Computed values

## a-InZnO (In:Zn = 2:1), O atom (bonded to 2 In and 2 Zn at 2.01 to 2.20 Å), defect-free, melt-quenched sample 5
LAK on r²SCAN geometries results
remark: such values missed their lab check; a learned potential made the glass
quadrupole coupling C_Q of ¹⁷O: 1.00 MHz

## amorphous HfO2 sandwiched between TiN(001) electrodes, Hf atom (bonded to 5 O at 2.02 to 2.21 Å, 1 H at 2.14 Å and 1 N at 2.42 Å; bonded to the added H; 2.5 Å into the amorphous HfO2 from the electrode's outer plane) at interstitial H (1.6 Å into the amorphous HfO2 from the electrode's outer plane) in a stack
LAK ΔSCF on r²SCAN geometries results
remark: atoms' shifts narrowly missed their lab check; one small model of the interface; the stack has a lower, rebuilt form; includes a wider rearrangement of the stack; atoms move off their sites; without the defect, a final state screened by an electron from the metal, up to 1 eV under the poorly screened one; a final state screened by an electron from the metal, up to 1 eV under the poorly screened one; the frozen core made Hf's shifts 21% too large in test molecules
core-level Hf 4f binding-energy shift (relative to the same atom without the defect): 0.86 eV

## clean GaP(110), neutral Cd atom on Ga's site, 1.25 nm² cell
r²SCAN+rVV10 results
remark: this method missed its lab check
segregation energy from the sixth atomic layer to the top atomic layer (negative if favourable): -0.59 eV
segregation energy from the sixth atomic layer to the second atomic layer (negative if favourable): -0.26 eV
segregation energy from the sixth atomic layer to the third atomic layer (negative if favourable): -0.11 eV
segregation energy from the sixth atomic layer to the fourth atomic layer (negative if favourable): -0.02 eV

## C2H4 adsorbed on Al/Rh-terminated RhAl(110) precovered with 11.9 Al per nm², 1.01 nm² cell
RPBE//rev-vdW-DF2 results
remark: the same calculation in rev-vdW-DF2 missed its lab check on clean surfaces
adsorption energy (negative if bound): -0.38 eV
change in adsorption energy from the clean surface (positive if weaker): 0.07 eV

## cubic Ta (tantalum) in Im-3m, No. 229, randomly placed W atoms on Ta sites, concentration of 25.0 per 100 host sites
r²SCAN on PBEsol geometries results
density of states at the Fermi level: 0.95 states/(eV atom)

## beta-Si3N4 (0001) (clean surface), O atom (in OH; bonded to H, and to Si of the surface; donating an H bond to N; one of 2 alike) of reacted H2O2 (split into 2 × OH (on Si)), coverage = 0.67/nm2
HSE06 ΔSCF on r²SCAN+rVV10 geometries results
remark: its lab check passed, but had no case like this; the surface is metastable, as it has a lower form; other products may be lower
core-level O 1s binding energy (from the vacuum level of the adsorbate-free surface, calibrated to one measured line): 536.83 eV

## the gas-phase ligand exchange Cu(P(CH3)3)(acac) + SiH2Cl2 → Cu(P(CH3)3)Cl + SiH2ClOC(CH3)(CHC(CH3)(O)), acac: acetylacetonate
transition-state theory with Eckart tunneling on PBE0-D3(BJ)//ωB97X-D3(BJ) results
remark: not checked against measurements; overstated, as the saddle lies below the reactants
log10 of the rate constant in cm³ molecule⁻¹ s⁻¹ (100 °C, high-pressure limit): -17.7
log10 of the rate constant in cm³ molecule⁻¹ s⁻¹ (200 °C, high-pressure limit): -17.5
log10 of the rate constant in cm³ molecule⁻¹ s⁻¹ (300 °C, high-pressure limit): -17.3
log10 of the rate constant in cm³ molecule⁻¹ s⁻¹ (400 °C, high-pressure limit): -17.2

## SiGe (F-43m) with Mg replacing 3.12% of the Ge atoms (7.3×10²⁰ cm⁻³), atomically ordered alloy, neutral dopants on a regular lattice, r2SCAN cell of the dopant-free crystal, SOC off
DFT (r2SCAN) results
remark: not checked against measurements; its carriers are neither clearly free nor bound; the valence band edge is ill-defined
shift on doping of the lowest level into which the valence band edge splits (minority spin): -0.488 eV
spectral weight of the lowest level into which the valence band edge splits (minority spin): 31 %
shift on doping of the second-lowest level into which the valence band edge splits (minority spin): 0.361 eV
spectral weight of the second-lowest level into which the valence band edge splits (minority spin): 67 %

## the aqueous equilibrium [Ga(C3H4N2)2(H2O)4]³⁺ ⇌ [Ga(C3H4N2)2(OH)(H2O)3]²⁺ + H⁺, ligand, in any protonation state: pyrazole
ωB97M-V/SMD//B3LYP-D4 with no outer waters and a literature proton hydration energy results
remark: this method missed its lab check; the method's mean absolute error on like measurements is 4.1 log units
pKa at 25 °C: -3.6
standard Gibbs energy of reaction at 25 °C: -20.3 kJ/mol

## adsorbed N on the F-saturated Si(111) surface, one F per surface Si atom, adsorbate loading of 0.87 per nm²
rev-vdW-DF2//r²SCAN+rVV10 results
remark: not checked against measurements; an idealized termination
adsorption energy (negative if bound): -4.54 eV
adsorption energy (against half a free N2 molecule): 0.61 eV

## dissociation of [Au(C2O4)(H2O)2]⁺ into [Au(C2O4)(OH)(H2O)] and H⁺ in aqueous solution, ligand, in any protonation state: oxalate
ωB97M-V/SMD//B3LYP-D4 with no outer waters and a literature proton hydration energy results
remark: this method missed its lab check; the method's mean absolute error on like measurements is 4.1 log units
pKa at 25 °C: -9.5
standard Gibbs energy of reaction at 25 °C: -54.2 kJ/mol

## orthorhombic RhSi (rhodium silicide) in Pnma, No. 62, vacancy-assisted Ni migration, substitutional on the Rh site, paired with a Rh vacancy, b < a < c setting, chemical potentials limited by the elemental phases or spontaneous vacancy formation, competing compounds neglected
PBEsol on r²SCAN geometries results
remark: the same calculation in r2SCAN missed its lab check; diffusion in real samples may be far faster
activation energy of diffusion with equilibrium vacancies (Rh-rich): 5.47 eV
activation energy of diffusion with equilibrium vacancies (Si-rich): 3.70 eV

## Mo(110) with no preadsorbed species, band of the bend of CH bonded to two C and Ru (mixed with the C-C stretch of CH bonded to two C and Ru; the 4th highest in wavenumber of 6 such; 2 modes per cell) at the reacting site after the step RuCp2 → Ru(C5H5)* + C5H5*, A_cell = 1.1 nm²
r²SCAN+rVV10 results
remark: the product may have lower forms
share of the named motion in the band: 56 %

## first TS of aqueous acid hydrolysis involving H3O⁺ that cleaves the Si-N bond of the silicon nitride model cluster Si(NH2)2(OH)-NHSiH3, 1 further explicit water, etchant at 1 mol/L, associative path; at this point: Si-O forms
B3LYP-D4/C-PCM results
Si-N distance (bond to the leaving group): 1.705 Å
magnitude of the imaginary frequency: 108 cm-1
Si-O distance (forming bond): 2.367 Å
angle between the forming bond and the bond to the leaving group: 86 degrees

## hexagonal germanium dioxide, interstitial Fe atom (Fe_i)
DD-RSH-CAM results
remark: a lower state may be missing; this method missed its lab check on levels
emission width at 300 K (electron capture at charge +3): 0.74 eV

## a-GaZnO (Ga:Zn = 2:1), Ga atom (bonded to 4 O; 2.62 Å from the defect) at interstitial H (charge -1; as a hydroxyl; nearest metals Ga at 2.5 Å, Ga at 2.5 Å, Ga at 2.6 Å, Ga at 3.0 Å and Ga at 3.1 Å)
DFT (r2SCAN) results
remark: not checked against measurements; a learned potential made the glass; metals trap two of the electrons; includes a lasting rearrangement of the glass; without the cell's charged background, about 0.2 eV higher per unit of positive charge; with the core hole its sign may differ
initial-state Ga 1s binding-energy shift (relative to its element's mean in the defect-free film): -0.14 eV
initial-state Ga 1s binding-energy shift (relative to the same atom without the defect): 0.12 eV

## MgO (magnesium oxide), Co on the Mg site (Co_Mg), charge +2, spin 1/2, about D3d symmetry, nucleus: Co with 6 O at 1.92 Å, part of the defect and with the most spin
hybrid DFT (HSE06) results
remark: transition-metal guests' couplings missed their lab check; the orbital term is left out, and may be large
principal ⁵⁹Co hyperfine value (smallest in size): 177 MHz
principal ⁵⁹Co hyperfine value (middle in size): -238 MHz
principal ⁵⁹Co hyperfine value (largest in size): -238 MHz
core-polarization part of the isotropic ⁵⁹Co hyperfine coupling: -312 MHz

## AlH(CH3)2/NiAl(110) (Al/Ni termination, Cp precoverage 2.4 nm⁻²), lateral cell area: 1.64 nm²
rev-vdW-DF2 results
remark: the layer rearranges into a higher form than its reference, and a lower one may exist; the search may have missed a lower arrangement of the layer
net Bader charge on the adsorbate: 0.10 e
work function change on adsorption: 0.20 eV
highest harmonic wavenumber of the adsorbate: 2993 cm-1

## Si-terminated hexagonal MoSi2(10-11) with one Mo atom 4.6 Å below the surface replaced by Nb
rev-vdW-DF2 results
remark: this method missed its lab check on pure metals
substitution energy (Nb taken from solid Nb, Mo returned to solid Mo): -0.19 eV

## a shorted capacitor of tetragonal (P4mm) BaTiO3 (001) on SrO-ended SrRuO3(001) and under Ir(001), 17 cation planes thick, ending in TiO2, cubic perovskite SrRuO3 and fcc Ir strained to fit the film, abrupt single-domain model, polarized away from the top interface, reached by spontaneous reversal from the opposite polarity, planes counted from the interface that the polarization points away from
r²SCAN+rVV10 results
remark: not checked against measurements
density of states at the Fermi level in cation plane 7: 4.4e-05 per eV per cation
density of states at the Fermi level in cation plane 8: 5.3e-07 per eV per cation
density of states at the Fermi level in cation plane 9: 5.7e-06 per eV per cation
density of states at the Fermi level in cation plane 10: 1.2e-07 per eV per cation
density of states at the Fermi level in cation plane 11: 1.7e-05 per eV per cation
density of states at the Fermi level in cation plane 12: 1.1e-06 per eV per cation

## GaN (gallium nitride), Mn–F complex (Mn_Ga–F_i), charge -1, spin 2, about Cs symmetry, nucleus: Ga with 4 N at 1.89 to 1.96 Å, 3.22 Å from the atom with the most spin, mean of 2 alike
hybrid DFT (HSE06) results
remark: the isotropic part lacks core polarization
isotropic ⁶⁹Ga hyperfine coupling a: 9.28 MHz
axial ⁶⁹Ga hyperfine coupling b (A∥ = a + 2b): 0.68 MHz

## diffusion of the Si vacancy along the coincidence interface of tetragonal MoSi2(110) with two sheets of graphene, commensurate 4:13 surface cells, θ = 13.9°, ε(graphene) = 2.1%, 1.8%
r²SCAN+rVV10 results
remark: the same calculation in r2SCAN missed its lab check; an idealized interface
migration barrier in the easiest direction minus the bulk's, plus the segregation energy: -1.23 eV

## N-decorated V_O near the interface between the (001) face of monoclinic HfO2 and amorphous SiO2, defect depth 2.5 Å from interface 1, host m-HfO2
hybrid DFT (HSE06) results
remark: one site in one model; includes a wider rearrangement of the stack; not checked against measurements
binding energy (positive if bound) relative to a free N atom (Fermi level at the VBM of monoclinic HfO2): 4.26 eV

## cubic Ir (iridium) in Fm-3m, No. 225, Ti-H pair (Ti on Ir's site and interstitial H), 108-site supercell, pair separation 1.85 Å, 3 common host neighbors, H coordinated by 3 Ir
DFT (r2SCAN) results
change in the relaxation volume on pairing: 0.9 Å³
largest displacement of a host atom: 0.09 Å
Bader charge of Ti: 1.57 e
shortest Ti-Ir distance: 2.63 Å
displacement of Ti off the lattice site: 0.11 Å
Bader charge of H: -0.23 e